Computed values

orthorhombic Ca1 Sn2 Te3 in #71 by MS1 -> me* 0.11 m_e
orthorhombic Ca2 Pb1 S6 Sr1 Zn2 in #38 by PBEsol -> me* 0.43 m_e
GaGeO3 in P-31m by PBEsol -> me* 0.27 m_e
Sr5O4 in I4/m by mTASK (remark: doubtful) -> me* 0.71 m_e
orthorhombic La1 Mg1 N1 O1 in #29 by r²SCAN+D3(BJ)-ATM (remark: doubtful) -> me* 1.17 m_e
trigonal Al6 As5 N1 in #157 by PBEsol -> me* 0.13 m_e
Pb2SnS2Se in P-3m1 by r²SCAN+rVV10 (remark: doubtful: the gap is so narrow that the bands may be inverted) -> me* 0.12 m_e
monoclinic Al1 Ga1 In2 S1 Se3 in #6 by rev-vdW-DF2 -> me* 0.15 m_e
monoclinic Hf1 Se4 Te1 in #12, 2D sheet, 3L by HSE06+D3 (remark: doubtful) -> me* 0.15 m_e
monoclinic Pt1 S4 Sn1 in #10 by rVV10 -> me* 0.48 m_e
monoclinic Cd1 Rb1 Se2 Tl1 in #12 by HISS -> me* 0.56 m_e
tetragonal Ca1 Mg1 P4 Si2 in #82 by PBEsol (remark: doubtful) -> me* 0.29 m_e
trigonal Cd1 Cl6 Cr1 Tl1 in #149 by HSE12 -> me* 1.38 m_e
SnO in Pca21 by rVV10 -> me* 0.54 m_e
rhombohedral indium(II) sulfide (InS) in #166, 2D sheet, 3L by LDA -> me* 0.19 m_e
CdZn3S2Se2 in Cm by r²SCAN+D4 -> me* 0.15 m_e
Rb2NaIrCl6 in P-3m1 by r2SCAN -> me* 1.32 m_e
monoclinic Al3 As2 Ga2 N3 in #5 by r2SCAN (remark: doubtful) -> me* 0.16 m_e
hexagonal As2 Ba3 Bi1 Na3 in #189 by optPBE-vdW -> me* 0.11 m_e
Ag2PdCoF6 in P-1 by EV93 (remark: doubtful: the gap is so narrow that the bands may be inverted) -> me* 1.93 m_e
trigonal Cl1 Sb1 Te1 in #156 by r²SCAN+D3(BJ) -> me* 0.18 m_e
monoclinic Rb8 S1 Se1 Te2 in #10 by PBEsol -> me* 0.31 m_e
monoclinic Lu3 N12 W4 Y1 in #5 by optPBE-vdW -> me* 1.36 m_e
MgSnGe2O6 in R3 by PBEsol -> me* 0.33 m_e